Relaxed structures from a DFT study of an O vacancy near the interface of GeO2 on Ge(001)

They can include metastable forms and reference structures, such as a clean host or a free molecule. Learned potentials proposed many of the starting structures, and made any amorphous part.

A reaction's end (Ge124H9NO62), relaxed in r2SCAN:
196
Lattice="11.3532 0 0 0 11.3532 0 0.4811 -0.3806 28.5721" pbc="T T T"
O 5.03 4.814 0.109
H 4.379 9.265 0.066
O 5.803 0.555 0.593
O 3.176 2.828 0.822
O 8.587 8.23 0.792
H 11.153 5.43 1.018
Ge 7.223 1.368 1.314
Ge 2.044 7.434 1.281
Ge 9.771 9.473 1.314
Ge 1.979 1.653 1.435
Ge 4.296 4.027 1.516
Ge 10.194 4.357 1.53
Ge 3.878 9.166 1.488
Ge 7.462 7.112 1.663
Ge 2.962 5.638 2.747
Ge 0.209 8.398 2.654
Ge 3.066 11.181 2.699
Ge 8.62 11.194 2.651
Ge 0.197 2.754 2.759
Ge 5.931 2.79 2.835
Ge 5.749 8.358 2.864
Ge 8.757 5.597 3.027
Ge 10.087 1.267 4.091
Ge 1.537 9.884 4.147
Ge 4.502 1.259 4.158
Ge 1.571 4.204 4.194
Ge 7.204 9.867 4.173
Ge 7.275 4.173 4.322
Ge 4.411 6.912 4.283
Ge 10.232 7.05 4.266
Ge 3.04 2.734 5.537
Ge 8.727 2.695 5.604
Ge 2.976 8.431 5.582
Ge 8.697 8.467 5.57
Ge 0.13 11.263 5.593
Ge 0.222 5.592 5.686
Ge 5.831 5.554 5.72
Ge 5.871 11.264 5.66
Ge 1.587 1.344 6.971
Ge 10.126 4.144 7.031
Ge 7.294 7.04 7.016
Ge 4.418 9.833 7.017
Ge 10.084 9.856 7.05
Ge 7.302 1.32 7.062
Ge 4.412 4.112 7.076
Ge 1.623 7.017 7.079
Ge 2.998 -0.076 8.397
Ge 0.206 2.747 8.448
Ge 8.698 5.591 8.407
Ge 5.86 8.437 8.444
Ge 8.697 -0.085 8.499
Ge 5.868 2.724 8.472
Ge 3.026 5.58 8.49
Ge 0.163 8.424 8.456
Ge 7.293 4.193 9.837
Ge 1.609 9.854 9.832
Ge 4.405 1.316 9.855
Ge 10.146 1.336 9.888
Ge 1.598 4.159 9.909
Ge 4.473 7.006 9.882
Ge 10.096 6.984 9.867
Ge 7.25 9.857 9.903
Ge 0.224 -0.104 11.278
Ge 5.788 -0.081 11.302
Ge 3.044 2.744 11.319
Ge 8.729 2.812 11.252
Ge 5.879 5.568 11.287
Ge 11.518 5.585 11.307
Ge 8.669 8.399 11.282
Ge 3.046 8.463 11.256
Ge 7.215 1.444 12.59
Ge 1.641 7.028 12.646
Ge 10.148 9.804 12.645
Ge 1.637 1.295 12.73
Ge 4.479 4.173 12.745
Ge 7.244 6.991 12.729
Ge 10.121 4.171 12.768
Ge 4.392 9.862 12.783
Ge 8.636 -0.044 13.823
Ge 11.588 2.707 14.124
Ge 3.046 5.63 14.091
Ge 0.247 8.396 14.101
Ge 5.908 2.797 14.21
Ge 8.684 5.63 14.168
Ge 5.787 8.384 14.159
Ge 3.014 -0.066 14.283
Ge 10.009 1.25 15.32
Ge 7.337 9.881 15.277
Ge 1.704 4.166 15.483
Ge 10.218 6.956 15.542
Ge 4.56 1.31 15.673
Ge 7.276 4.297 15.693
Ge 4.29 7.063 15.683
Ge 1.525 9.831 15.685
Ge 9.201 8.963 16.519
Ge 10.87 10.815 16.697
Ge 8.978 2.898 16.768
Ge 3.365 3.078 16.945
Ge 11.378 5.221 16.87
Ge 6.039 11.119 16.886
O 10.535 3.666 17.064
Ge 5.644 5.599 17.133
Ge 2.858 8.454 17.245
O 4.485 4.316 17.594
H 6.916 0.565 17.848
H 8.46 6.589 17.809
N 8.772 5.661 18.067
O 8.347 8.739 18.084
O 10.784 0.192 18.326
O 8.484 2.154 18.316
H 0.449 5.608 18.272
Ge 4.644 9.723 18.319
O 2.504 2.477 18.377
O 1.975 7.508 18.546
H 7.999 5.234 18.566
H 9.503 5.775 18.762
O 3.959 11.082 19.227
O 10.588 7.548 19.422
Ge 6.238 7.065 19.495
O 5.404 8.628 19.495
O 6.775 3.894 19.589
Ge 9.059 8.426 19.658
Ge 8.254 2.936 19.843
Ge 0.888 8.047 19.824
O 1.007 9.789 19.791
Ge 10.956 10.832 19.9
Ge 2.57 2.887 20.07
O 9.649 3.925 20.182
O 7.8 7.451 20.348
O 3.86 4.014 20.351
O 9.533 9.927 20.433
O 1.126 3.744 20.516
Ge 5.502 4.36 20.745
O 5.564 6.095 20.844
Ge 3.927 0.186 20.897
O 11.317 0.795 20.954
O 2.735 1.446 21.038
O 8.018 1.827 21.16
O 5.532 0.731 21.326
Ge 10.956 3.865 21.344
O 1.247 7.559 21.464
O 3.498 10.164 21.866
Ge 6.555 1.879 22.132
O 10.858 5.429 22.065
O 5.94 3.522 22.219
O 5.688 8.389 22.575
Ge 11.162 1.09 22.67
O 10.661 2.762 22.658
Ge 0.42 6.716 22.77
Ge 4.413 9.458 23.167
O 9.988 -0.023 23.265
O 3.378 2.765 23.545
O 10.449 7.556 23.605
O 1.229 0.939 23.683
O 7.714 6.409 23.703
O 6.984 1.47 23.751
Ge 6.121 7.16 23.772
H 3.897 3.484 23.927
O 4.677 6.118 23.947
O 1.702 6.22 23.86
O 3.214 8.595 24.097
O 5.006 10.799 24.127
Ge 3.183 6.904 24.533
Ge 2.086 2.188 24.566
Ge 9.248 6.716 24.604
Ge 6.54 0.051 24.66
O 7.903 10.305 24.663
Ge 9.498 -0.311 24.927
O 1.024 3.531 24.889
O 10.069 5.241 25.085
O 6.024 8.213 25.183
O 10.495 9.764 25.551
H 9.47 0.934 25.787
O 2.82 1.469 25.98
Ge 11.253 4.296 25.971
O 8.743 7.619 26.031
O 6.389 0.656 26.295
O 3.084 6.675 26.265
Ge 7.099 8.005 26.532
O 1.714 10.159 26.492
O 10.386 2.996 26.778
O 0.455 7.708 26.906
Ge 11.532 9.427 26.888
Ge 2.658 0.137 27.081
O 0.861 5.09 27.21
O 6.399 6.601 27.292
Ge 1.742 6.613 27.421
O 6.917 9.447 27.507
O 4.192 10.76 27.504
O 8.145 4.364 27.648
Ge 5.934 10.921 27.574
Ge 9.372 3.224 28.206
Ge 6.967 5.408 28.446
O 10.812 9.913 28.412
O 1.778 0.677 28.494
O 8.604 1.656 28.507

A reaction's end (Ge124H9NO62), relaxed in r2SCAN:
196
Lattice="11.3532 0 0 0 11.3532 0 0.4811 -0.3806 28.5721" pbc="T T T"
O 4.965 4.859 0.113
H 4.332 9.258 0.075
O 5.955 0.324 0.552
O 3.129 2.845 0.835
O 8.549 8.283 0.79
H 11.099 5.442 1.009
Ge 7.227 1.324 1.298
Ge 2.042 7.431 1.312
Ge 9.756 9.493 1.323
Ge 1.925 1.681 1.457
Ge 4.263 4.041 1.517
Ge 10.139 4.381 1.542
Ge 3.838 9.19 1.502
Ge 7.392 7.15 1.579
Ge 0.178 8.393 2.653
Ge 3.007 11.197 2.709
Ge 8.62 11.208 2.683
Ge 0.149 2.788 2.778
Ge 5.891 2.76 2.794
Ge 2.942 5.643 2.779
Ge 5.713 8.377 2.857
Ge 8.668 5.631 2.987
Ge 10.059 1.293 4.119
Ge 4.452 1.271 4.157
Ge 1.526 4.226 4.216
Ge 10.16 7.061 4.25
Ge 1.489 9.888 4.154
Ge 7.168 9.88 4.176
Ge 7.22 4.171 4.286
Ge 4.386 6.933 4.294
Ge 2.994 2.747 5.547
Ge 8.673 2.721 5.605
Ge 2.935 8.445 5.59
Ge 8.649 8.481 5.58
Ge 0.093 11.274 5.608
Ge 5.822 -0.075 5.66
Ge 0.153 5.615 5.686
Ge 5.794 5.551 5.712
Ge 1.542 1.357 6.986
Ge 10.06 4.17 7.041
Ge 7.243 7.043 7.017
Ge 4.368 9.852 7.027
Ge 7.247 1.342 7.064
Ge 4.365 4.131 7.08
Ge 1.563 7.038 7.08
Ge 10.034 9.875 7.059
Ge 2.948 -0.062 8.418
Ge 0.142 2.765 8.445
Ge 8.638 5.615 8.434
Ge 5.807 8.442 8.443
Ge 8.64 -0.064 8.502
Ge 5.814 2.745 8.482
Ge 2.97 5.598 8.489
Ge 11.465 8.447 8.468
Ge 4.354 1.338 9.869
Ge 10.082 1.363 9.894
Ge 1.532 4.18 9.899
Ge 7.222 4.217 9.864
Ge 4.406 7.032 9.891
Ge 10.04 7.018 9.885
Ge 1.552 9.874 9.86
Ge 7.199 9.861 9.899
Ge 5.734 -0.087 11.291
Ge 11.507 -0.074 11.292
Ge 2.964 2.764 11.315
Ge 8.666 2.833 11.271
Ge 5.799 5.6 11.313
Ge 11.466 5.611 11.305
Ge 8.624 8.439 11.314
Ge 2.982 8.476 11.29
Ge 7.152 1.427 12.577
Ge 1.575 1.31 12.743
Ge 4.348 4.217 12.747
Ge 7.192 7.022 12.742
Ge 1.554 7.05 12.681
Ge 10.089 9.862 12.698
Ge 10.072 4.212 12.767
Ge 4.34 9.885 12.8
Ge 8.584 0.017 13.902
Ge 11.537 2.745 14.127
Ge 5.771 2.766 14.107
Ge 2.916 5.653 14.162
Ge 8.643 5.658 14.17
Ge 5.744 8.421 14.178
Ge 11.552 8.453 14.15
Ge 2.934 -0.061 14.302
Ge 7.275 9.922 15.34
Ge 10.01 1.307 15.391
Ge 7.163 4.211 15.495
Ge 1.566 4.17 15.595
Ge 10.14 7.043 15.577
Ge 4.443 1.36 15.657
Ge 4.233 7.098 15.684
Ge 1.516 9.833 15.78
Ge 9.13 9.013 16.619
Ge 8.824 2.945 16.746
Ge 10.848 10.853 16.776
Ge 5.943 -0.133 16.862
Ge 11.243 5.327 16.946
Ge 5.627 5.517 16.882
Ge 3.313 3.118 17.024
O 9.862 4.266 17.268
Ge 2.885 8.448 17.385
O 4.527 4.299 17.566
H 6.822 0.69 17.802
H 7.038 7.151 17.966
O 8.295 8.725 18.175
O 8.335 2.25 18.31
H 0.395 5.624 18.34
N 6.46 6.388 18.325
O 10.809 0.297 18.381
Ge 4.639 9.903 18.425
O 2.601 2.675 18.587
O 1.912 7.437 18.569
H 7.093 5.723 18.772
O 3.83 -0.086 19.24
O 10.45 7.516 19.528
O 0.962 9.708 19.649
O 5.748 9.303 19.66
Ge 0.783 7.981 19.824
Ge 8.983 8.501 19.769
Ge 8.472 3.006 19.868
O 7.099 4.128 19.909
Ge 11.017 10.852 19.916
O 10.054 3.706 20.055
H 4.571 7.096 20.161
Ge 2.896 3.121 20.253
O 4.219 4.271 20.427
Ge 5.918 7.717 20.48
O 9.558 10.02 20.451
O 7.717 7.71 20.657
O 1.471 3.934 20.84
Ge 4.089 0.267 20.922
O 11.627 0.687 21.01
O 8.251 1.811 21.122
Ge 5.819 4.375 21.108
O 3.148 1.696 21.23
O 5.787 0.54 21.276
Ge 11.173 3.837 21.395
O 1.194 7.547 21.469
O 6.1 5.987 21.718
O 3.583 10.234 21.857
Ge 6.81 1.679 22.102
O 10.839 5.372 22.112
O 5.64 8.274 22.329
O 6.055 3.228 22.383
Ge 11.341 1.032 22.699
O 10.803 2.69 22.651
Ge 11.733 6.697 22.785
Ge 4.478 9.418 23.113
O 10.169 -0.1 23.272
Ge 6.125 6.759 23.44
O 10.392 7.524 23.587
O 1.417 0.933 23.703
O 7.298 1.22 23.69
O 3.486 2.9 23.721
O 7.771 6.128 23.74
O 4.564 5.96 23.901
O 1.651 6.247 23.906
O 3.269 8.543 23.994
H 3.905 3.666 24.135
O 5.178 10.671 24.094
Ge 3.181 6.873 24.52
Ge 2.172 2.216 24.628
Ge 9.242 6.627 24.6
Ge 6.712 -0.097 24.654
O 8.057 10.142 24.699
O 6.06 8 24.772
O 1.014 3.478 24.919
Ge 9.638 10.931 24.917
O 10.159 5.241 25.149
O 10.648 9.664 25.533
H 9.58 0.818 25.787
O 2.85 1.462 26.048
Ge 11.304 4.272 26.03
O 8.683 7.563 25.984
O 6.46 0.569 26.251
O 3.097 6.752 26.266
Ge 6.97 7.869 26.252
O 1.791 10.086 26.606
O 10.402 2.995 26.834
Ge 11.582 9.38 26.954
Ge 2.649 0.143 27.147
O 6.296 6.47 27.057
O 11.807 7.661 27.064
O 0.975 5.037 27.239
O 6.661 9.268 27.255
Ge 1.797 6.588 27.461
Ge 5.94 10.848 27.52
O 8.089 4.332 27.644
O 4.202 10.865 27.62
Ge 9.336 3.226 28.22
Ge 6.897 5.435 28.337
O 10.782 9.937 28.414
O 1.718 0.693 28.523
O 8.589 1.646 28.502

A reaction's end (Ge124H9NO62), relaxed in HSE06:
196
Lattice="11.3532 0 0 0 11.3532 0 0.4811 -0.3806 28.5721" pbc="T T T"
O 4.955 4.893 0.14
H 4.29 9.289 0.071
O 5.947 0.362 0.523
O 8.549 8.294 0.816
O 3.122 2.856 0.86
H 11.12 5.454 1.028
Ge 7.217 1.322 1.296
Ge 2.026 7.431 1.327
Ge 9.749 9.508 1.323
Ge 1.923 1.687 1.458
Ge 4.255 4.052 1.521
Ge 10.145 4.393 1.539
Ge 3.822 9.192 1.506
Ge 7.392 7.153 1.572
Ge 0.169 8.402 2.653
Ge 2.999 11.201 2.71
Ge 8.606 11.208 2.685
Ge 0.142 2.788 2.772
Ge 5.885 2.76 2.785
Ge 2.932 5.646 2.784
Ge 5.708 8.375 2.846
Ge 8.666 5.635 2.982
Ge 4.45 1.271 4.147
Ge 10.053 1.291 4.109
Ge 1.482 9.889 4.147
Ge 1.519 4.222 4.211
Ge 10.157 7.065 4.242
Ge 7.159 9.875 4.171
Ge 7.22 4.166 4.27
Ge 4.384 6.933 4.286
Ge 2.992 2.742 5.533
Ge 8.67 2.718 5.589
Ge 2.931 8.444 5.573
Ge 8.645 8.477 5.568
Ge 5.816 11.275 5.649
Ge 11.44 11.271 5.595
Ge 5.794 5.543 5.692
Ge 0.148 5.615 5.674
Ge 1.542 1.348 6.965
Ge 7.247 1.337 7.045
Ge 10.056 4.166 7.022
Ge 7.246 7.026 6.994
Ge 4.364 9.845 7.01
Ge 10.034 9.868 7.043
Ge 4.368 4.122 7.059
Ge 1.565 7.033 7.061
Ge 2.944 -0.071 8.399
Ge 11.492 2.755 8.413
Ge 8.64 5.607 8.421
Ge 5.806 8.421 8.406
Ge 11.469 8.441 8.449
Ge 8.639 -0.073 8.478
Ge 5.816 2.736 8.462
Ge 2.974 5.588 8.46
Ge 4.358 1.324 9.844
Ge 7.223 4.206 9.847
Ge 1.554 9.864 9.844
Ge 10.085 1.354 9.863
Ge 1.537 4.162 9.855
Ge 4.406 7.022 9.86
Ge 10.05 7.009 9.865
Ge 7.205 9.829 9.851
Ge 5.736 -0.138 11.233
Ge 8.672 2.815 11.244
Ge 11.503 -0.08 11.266
Ge 2.955 2.749 11.278
Ge 5.796 5.594 11.284
Ge 11.49 5.594 11.264
Ge 8.633 8.435 11.286
Ge 2.991 8.462 11.266
Ge 7.167 1.354 12.502
Ge 1.579 1.291 12.716
Ge 4.331 4.21 12.701
Ge 10.103 4.195 12.718
Ge 1.569 7.029 12.653
Ge 7.197 7.017 12.702
Ge 10.091 9.861 12.679
Ge 4.351 9.866 12.775
Ge 8.588 0.005 13.906
Ge 5.724 2.66 13.963
Ge 11.556 2.74 14.102
Ge 8.674 5.651 14.091
Ge 11.562 8.443 14.098
Ge 2.928 5.65 14.162
Ge 5.776 8.421 14.158
Ge 2.927 -0.095 14.268
Ge 7.212 4.049 15.243
Ge 10.049 1.291 15.38
Ge 7.277 9.925 15.363
Ge 10.136 7.067 15.522
Ge 4.422 1.345 15.603
Ge 1.561 4.169 15.593
Ge 4.267 7.12 15.682
Ge 1.539 9.772 15.743
Ge 5.684 5.349 16.565
Ge 8.831 2.936 16.71
Ge 9.126 9.003 16.652
Ge 10.899 10.828 16.747
Ge 5.922 -0.102 16.847
Ge 11.213 5.355 16.902
Ge 3.328 3.108 16.994
O 9.711 4.412 17.14
O 4.621 4.254 17.449
Ge 2.928 8.459 17.424
H 7.979 5.637 17.531
H 6.816 0.764 17.737
N 7.058 5.917 17.883
H 7.115 6.917 18.084
O 8.338 8.585 18.197
O 11.03 0.342 18.3
O 8.279 2.368 18.291
H 0.33 5.647 18.311
Ge 4.62 9.999 18.462
O 2.657 2.703 18.565
O 1.956 7.447 18.588
H 6.94 5.388 18.771
O 3.74 -0.028 19.242
O 10.532 7.591 19.55
O 5.669 9.479 19.741
O 1.073 9.729 19.667
Ge 9.066 8.572 19.81
Ge 8.421 3.072 19.877
Ge 0.857 8.013 19.863
Ge 11.162 10.917 19.852
O 7.046 4.187 19.973
O 9.998 3.779 20.052
Ge 2.897 3.138 20.243
O 9.647 10.161 20.272
O 4.207 4.289 20.417
Ge 6.004 7.765 20.377
O 1.43 3.925 20.743
O 7.827 7.968 20.81
Ge 4.065 0.277 20.927
O 0.36 0.737 20.982
O 8.212 1.838 21.073
O 5.769 0.536 21.229
O 3.171 1.739 21.234
Ge 5.76 4.379 21.203
Ge 11.159 3.872 21.365
O 1.219 7.576 21.509
O 6.085 5.898 21.898
O 3.548 10.281 21.894
Ge 6.794 1.642 22.072
O 10.886 5.395 22.111
O 5.554 8.234 22.348
O 5.988 3.142 22.379
O 10.798 2.697 22.591
Ge 11.383 1.059 22.665
Ge 0.386 6.728 22.815
Ge 4.464 9.421 23.109
O 10.246 -0.106 23.235
Ge 6.085 6.775 23.485
O 7.341 1.174 23.633
O 10.387 7.531 23.603
O 1.439 1.002 23.683
O 3.477 2.997 23.778
O 7.749 6.17 23.828
O 1.642 6.302 23.95
O 4.532 6.002 24.032
O 3.258 8.601 24.05
O 5.21 10.681 24.05
H 3.843 3.795 24.176
Ge 6.739 -0.113 24.622
Ge 2.17 2.266 24.642
Ge 9.229 6.66 24.627
Ge 3.159 6.939 24.579
O 8.1 10.155 24.681
O 6.067 8.039 24.799
O 0.98 3.491 24.937
Ge 9.672 10.948 24.868
O 10.151 5.282 25.186
O 10.668 9.706 25.549
H 9.614 0.861 25.702
Ge 11.287 4.299 26.044
O 8.691 7.598 26.017
O 2.819 1.484 26.052
O 6.484 0.552 26.217
O 3.046 6.832 26.323
Ge 6.978 7.889 26.264
O 1.784 10.102 26.637
O 10.392 3.022 26.846
Ge 11.571 9.417 26.979
Ge 2.654 0.159 27.141
O 6.312 6.487 27.07
O 0.954 5.066 27.25
O 11.778 7.706 27.163
O 6.653 9.276 27.278
Ge 1.759 6.614 27.497
Ge 5.947 10.86 27.496
O 4.212 10.891 27.585
O 8.063 4.309 27.682
Ge 9.333 3.229 28.228
Ge 6.889 5.441 28.336
O 10.769 9.973 28.434
O 1.737 0.702 28.525
O 8.623 1.649 28.543

A reaction's end (Ge124H9NO62), relaxed in HSE06:
196
Lattice="11.3532 0 0 0 11.3532 0 0.4811 -0.3806 28.5721" pbc="T T T"
O 4.978 4.879 0.107
H 4.325 9.282 0.057
O 5.978 0.325 0.511
O 3.139 2.85 0.831
O 8.561 8.292 0.786
H 11.124 5.455 0.995
Ge 7.233 1.318 1.278
Ge 2.051 7.431 1.296
Ge 9.768 9.498 1.304
Ge 1.938 1.685 1.44
Ge 4.272 4.046 1.494
Ge 10.158 4.391 1.519
Ge 3.845 9.195 1.489
Ge 7.405 7.154 1.553
Ge 0.187 8.394 2.631
Ge 3.014 11.201 2.695
Ge 8.628 11.209 2.664
Ge 0.158 2.79 2.753
Ge 5.898 2.758 2.767
Ge 2.951 5.645 2.757
Ge 5.724 8.377 2.833
Ge 8.678 5.633 2.962
Ge 4.462 1.273 4.135
Ge 10.069 1.295 4.092
Ge 1.496 9.888 4.13
Ge 1.535 4.227 4.19
Ge 10.17 7.063 4.225
Ge 7.176 9.88 4.152
Ge 7.23 4.169 4.256
Ge 4.395 6.935 4.268
Ge 3.003 2.749 5.518
Ge 5.832 -0.074 5.633
Ge 8.683 2.722 5.574
Ge 2.944 8.447 5.56
Ge 8.658 8.482 5.551
Ge 0.1 11.274 5.58
Ge 5.803 5.55 5.68
Ge 0.162 5.616 5.658
Ge 7.257 1.344 7.032
Ge 1.552 1.358 6.952
Ge 4.374 4.132 7.047
Ge 10.07 4.17 7.009
Ge 1.573 7.039 7.048
Ge 7.253 7.041 6.982
Ge 4.377 9.852 6.996
Ge 10.042 9.875 7.029
Ge 2.956 -0.061 8.383
Ge 5.823 2.745 8.448
Ge 0.152 2.764 8.409
Ge 8.647 5.615 8.399
Ge 5.818 8.44 8.405
Ge 11.474 8.447 8.434
Ge 8.649 -0.064 8.468
Ge 2.98 5.598 8.453
Ge 4.362 1.339 9.832
Ge 7.232 4.217 9.828
Ge 10.049 7.019 9.848
Ge 1.56 9.875 9.823
Ge 10.093 1.363 9.856
Ge 1.543 4.178 9.86
Ge 4.415 7.032 9.851
Ge 7.209 9.858 9.859
Ge 5.743 -0.093 11.246
Ge 8.677 2.831 11.23
Ge 2.993 8.476 11.248
Ge 11.515 -0.075 11.254
Ge 2.972 2.763 11.277
Ge 5.807 5.601 11.271
Ge 11.476 5.609 11.26
Ge 8.635 8.442 11.277
Ge 7.165 1.416 12.526
Ge 1.564 7.049 12.633
Ge 1.583 1.307 12.704
Ge 4.359 4.216 12.704
Ge 10.087 4.209 12.721
Ge 7.198 7.026 12.696
Ge 10.1 9.864 12.664
Ge 4.349 9.886 12.757
Ge 8.593 0.016 13.868
Ge 5.782 2.75 14.047
Ge 11.546 2.744 14.086
Ge 2.925 5.656 14.113
Ge 8.652 5.656 14.109
Ge 5.752 8.424 14.134
Ge 11.568 8.452 14.104
Ge 2.941 -0.067 14.258
Ge 7.279 9.924 15.306
Ge 10.018 1.311 15.356
Ge 7.18 4.195 15.417
Ge 1.578 4.172 15.544
Ge 10.143 7.045 15.512
Ge 4.448 1.359 15.603
Ge 4.245 7.097 15.631
Ge 1.531 9.823 15.74
Ge 9.144 9.012 16.569
Ge 8.836 2.96 16.707
Ge 10.864 10.85 16.727
Ge 5.95 -0.118 16.826
Ge 5.651 5.503 16.789
Ge 11.253 5.338 16.878
Ge 3.33 3.12 16.966
O 9.89 4.266 17.212
Ge 2.913 8.446 17.349
O 4.551 4.292 17.475
H 6.837 0.723 17.745
H 7.088 7.11 17.867
O 8.341 8.698 18.132
N 6.494 6.353 18.198
O 10.836 0.28 18.335
O 8.324 2.299 18.274
H 0.419 5.67 18.259
Ge 4.65 9.924 18.401
O 2.655 2.676 18.539
O 1.949 7.449 18.545
H 7.082 5.689 18.696
O 3.83 -0.091 19.231
O 10.484 7.517 19.509
O 5.751 9.346 19.65
O 0.978 9.701 19.608
Ge 9.02 8.498 19.724
Ge 8.482 3.037 19.835
Ge 0.813 7.982 19.793
O 7.135 4.177 19.91
Ge 11.047 10.85 19.871
O 10.067 3.716 20.026
H 4.713 7.059 20.075
Ge 2.933 3.141 20.197
O 4.254 4.286 20.38
O 9.588 10.018 20.392
Ge 5.96 7.797 20.499
O 7.742 7.739 20.622
O 1.491 3.936 20.756
Ge 4.106 0.284 20.9
O 11.662 0.663 20.978
O 8.248 1.836 21.075
Ge 5.839 4.404 21.087
O 3.19 1.729 21.183
O 5.799 0.555 21.256
Ge 11.207 3.845 21.34
O 1.204 7.56 21.44
O 6.111 5.995 21.733
O 3.61 10.267 21.859
Ge 6.822 1.696 22.066
O 10.893 5.368 22.079
O 6.058 3.234 22.337
O 5.647 8.287 22.314
O 10.86 2.688 22.585
Ge 11.39 1.035 22.659
Ge 0.404 6.704 22.754
Ge 4.5 9.439 23.104
O 10.226 -0.086 23.255
Ge 6.141 6.743 23.435
O 10.409 7.501 23.562
O 1.458 0.958 23.663
O 7.31 1.244 23.652
O 3.513 2.922 23.734
O 7.786 6.119 23.739
O 4.579 5.972 23.912
O 1.681 6.275 23.867
O 3.309 8.555 23.988
H 3.92 3.695 24.138
O 5.227 10.67 24.078
Ge 3.197 6.888 24.509
Ge 6.747 -0.067 24.628
Ge 2.194 2.228 24.614
Ge 9.26 6.618 24.579
O 6.096 7.997 24.74
O 8.093 10.184 24.668
O 1.023 3.471 24.915
Ge 9.677 10.948 24.889
O 10.175 5.246 25.146
O 10.66 9.679 25.533
H 9.628 0.843 25.749
O 8.697 7.567 25.946
O 2.848 1.47 26.034
Ge 11.316 4.271 26.017
O 6.485 0.576 26.227
O 3.092 6.761 26.248
Ge 6.992 7.872 26.224
O 1.795 10.11 26.585
O 10.411 3.006 26.824
Ge 11.599 9.394 26.944
O 6.33 6.476 27.034
Ge 2.669 0.149 27.127
O 0.483 7.684 27.074
O 0.98 5.051 27.215
O 6.665 9.273 27.208
Ge 1.808 6.592 27.448
Ge 5.958 10.851 27.485
O 8.092 4.319 27.649
O 4.224 10.867 27.567
Ge 9.349 3.226 28.207
Ge 6.908 5.437 28.314
O 10.808 9.938 28.406
O 1.753 0.689 28.508
O 8.619 1.651 28.513
